Mg2ZrRh (space group P4mm, tetragonal) / DFT (LDA) / N(E) within ~0.4 eV of E_F: 0.714 states/eV per atom
Li4CaSb2 (10-11) surface (space group R-3m, rhombohedral), 7.9 Å film / DFT-r2SCAN / surface formation energy: 0.58 J/m2
ZnInGeAs3 (010) surface (space group Cm, monoclinic), 8.2 Å film / SOGGA (remark: doubtful: it includes the strain energy of another functional's geometry) / surface formation energy: 0.60 J/m2
Hf2Co6B (111) surface (space group Fm-3m, cubic), 17.2 Å film / N12 / N(E) within ~0.2 eV of E_F: 0.769 states/eV per atom / spin polarization near E_F: -43.08 % / largest on-site spin moment: 0.715 Bohr magnetons
lutetium disilicate (space group P2_1/m, monoclinic), P_O defect (site 5 of 5), 1 in 28 / mBJ / total magnetic moment per cell: 1 Bohr magnetons / largest on-site spin moment: 0.390 Bohr magnetons
In5GaP4As2 (space group P3m1, trigonal), neutral As_In defect (site 5 of 5), 36-atom cell, from the pure elements / DFT-HSE06 (remark: doubtful: it includes the strain energy of another functional's geometry) / formation energy: 2.30 eV
AuAlS2 (101) surface (space group P4_2/m, tetragonal), 4.2 Å film / DFT-PBEsol / IP: 5.67 eV
Ta4AlB10 (space group P6/mmm) / DFT-PBEsol / N(E) within ~0.4 eV of E_F: 0.256 states/eV per atom
YPtAg2 (space group I4/mmm, tetragonal) / r²SCAN+SOC / N(E) within ~0.4 eV of E_F: 0.296 states/eV per atom
ZrNiSi (001) surface (space group I4/mmm, tetragonal), 6.5 Å film / optB86b-vdW / E_vac − E_F: 3.27 eV
Nb2WSe2Te4 (space group P3m1, trigonal), neutral v_Nb defect (site 1 of 2), 36-atom cell, from the pure elements / rVV10 / formation energy: 1.80 eV
InAu2Bi (space group Pm, monoclinic) / DFT-HSE06 / N(E) within ~0.4 eV of E_F: 0.335 states/eV per atom
InSbSe3, neutral v_Sb defect in a sheet, 35-atom cell / DFT-PBEsol (remark: doubtful) / E_vac − E_F: 5.59 eV
MgV2Cl6 (space group C2/m, monoclinic), sheet, 1 layer / HSE12 (remark: not the ground state) / calculated E_gap: 4.98 eV
Sr2ScPt4Zn3 (space group C222, orthorhombic), Al_Zn defect (5-fold site), 1 in 9 / DFT-HSE06 (remark: doubtful: it includes the strain energy of another functional's geometry) / substitution energy: -1.00 eV
La2CoAl8 (space group P4/mmm) / DFT-HSE06 / N(E) within ~0.4 eV of E_F: 0.276 states/eV per atom